crystal & symmetry & system & method & remark & result \\
\hline
Hf$_5$ZrSe$_8$ & P1 & uniaxially strained by -1% along [001] & DFT (r2SCAN) & - & volume 21.9 Å³/atom \\
Rb$_2$GeH$_5$F & I4mm & - & hybrid DFT (HSE06) & - & calculated E$_g$^dir 3.109 eV; VRH shear modulus G 8.10 GPa; VRH-averaged elastic modulus E 20.85 GPa; elastic modulus C$_{11}$ 31.31 GPa; elastic modulus C$_{12}$ 11.42 GPa; elastic modulus C$_{13}$ 9.98 GPa \\
Ca$_2$SrAl$_2$As$_4$ & C2/m & - & hybrid DFT (HSE06) & doubtful: it includes the strain energy of another functional's geometry & formation energy -0.98 eV atom⁻¹ \\
Mg$_2$ZrPbO$_6$ & R3 & - & WC & doubtful & direction-averaged hole mass m$_h$ (harmonic mean) 2.141 m₀ \\
Sn$_2$Ti$_2$S$_3$Te$_5$ & P3m1 & - & rVV10 & - & electronic DOS in a window of about ±0.4 eV centered on the Fermi energy 0.687 states/eV per atom \\
Mo$_4$AlGeC$_2$ & P$\bar{6}$m2 & ε$_{biax}$ = +1.2% in the (10$\bar{1}$0) plane & HSEsol & - & electronic DOS in a window of about ±0.2 eV centered on the Fermi energy 0.434 states/eV per atom; elastic strain energy 5.060 meV/atom; average in-plane normal stress (+ tensile, − compressive) 5.116 GPa \\
In4PSb3 & I-42m & - & DFT (r2SCAN) & - & compression modulus 49 GPa \\
Pd3Au8 & C2/m & - & MS-PBEl & - & calculated bandgap energy 0.00 eV \\